First-principles data

Measurements on Zr2Si (I4/mcm) find a = 6.612, c = 5.294 Å (CuAl2 type (C16), X-ray diffraction) and a density of 6 g/cm³ (C16). At the r2SCAN level, tetragonal dizirconium silicide (Zr2Si) (I4/mcm) shows a cell parameter a of 6.628 Å, a c of 5.299 Å, a ρ of 6.007 g/cm³, an average nearest-neighbor distance of 2.768 Å and an average distance from Si to its 10 nearest neighbors of 2.792 Å.

At the rSCAN level, rhombohedral tungsten diboride (WB2) (R-3m) (remark: doubtful: it includes the strain energy of another functional's geometry) shows a ΔHf of -0.34 eV atom⁻¹.

According to LDA (VWN), LaZrCo2SiGe (P2/m) (1 + 1 superlattice) has a density of electronic states g(E) within roughly 0.4 eV on either side of the Fermi level of 0.702 states/eV per atom.

According to PBEsol+DMFT, orthorhombic ordered Mn2FeAl0.5Ga0.5 (Pmmm) (2/2 superlattice) has a largest persistent d-electron local moment in the paramagnet of 2.031 μ_B and a highest instantaneous on-site magnetic moment of the d electrons of 2.715 μ_B.

At the LDA level, Ti2FeRh (Fm-3m) shows a net magnetic moment μ of 0.00 μ_B/atom.

According to r2SCAN, trigonal MnCdSe2 (P-3m1) (1/1 superlattice) (remark: doubtful) has an orientationally averaged effective hole mass (harmonic average) of 0.542 m_e.

According to r2SCAN, SnGeSi2C2 (Pmm2) (2 + 2 superlattice) has a ρ of 4.909 g/cm³, an average nearest-neighbor distance of 2.069 Å, a cell parameter a of 3.440 Å, a lattice constant b of 3.451 Å, a c of 15.47 Å and an average distance from Ge to its 4 nearest neighbors of 2.170 Å.

According to PET-OMat-S (machine-learned potential), Ge3SSeTe (Imm2) has a ΔHf of -0.15 eV atom⁻¹.

Measurements on ZnSiP2 (I-42d) find a formation enthalpy of -123.9 kJ/mol. According to HSE06, chalcopyrite zinc silicon phosphide has a ΔHf of -0.38 eV atom⁻¹.

At the PET-OMat-S (machine-learned potential) level, Ti2Ni2SiGe (P21/m) (2 + 2 superlattice) shows a bulk modulus B of 160 GPa.

At the PBEsol level, tetragonal ordered Zr0.5Ti0.5Nb2Cd (P-4m2) (1/1 superlattice) shows a transverse sound velocity vt of the polycrystalline aggregate of 2.192 km s⁻¹ and a Debye temperature from elastic wave velocities of 279.5 K.

As measured, AlSb (F-43m) has a formation enthalpy of -50.4 kJ/mol (298 K). At the r2SCAN+D3(BJ) level, hexagonal aluminum antimonide (AlSb) (P63/mmc) (remark: doubtful: it includes the strain energy of another functional's geometry) shows a ΔHf of 0.01 eV atom⁻¹.